Calculated properties

| formula | case | theory | remark | quadrupole coupling C_Q of ¹¹⁵In [MHz] | field-gradient asymmetry η |
|---|---|---|---|---|---|
| InGaZnO4 (amorphous, low density, 5.24 g/cm³) | In atom (with a share of the trapped electrons; neighbours O at 2.16, 2.25, 2.30 and 2.39 Å; nearest metal In at 3.04 Å; 5.12 Å from the defect) at an O vacancy holding one H (charge -1; as H on metal; the missing O was bonded to 1 In, 1 Ga and 1 Zn; nearest metals Ga at 1.8 Å, Zn at 2.1 Å, In at 2.3 Å, Zn at 2.9 Å and Zn at 3.2 Å) | LAK on r2SCAN geometries | such values missed their lab check, which had only other elements; a learned potential made the glass; it may ionize in a larger cell; metals trap two of the electrons, and in HSE06 such forms are almost never as stable as charge +1 | -207 | 0.37 |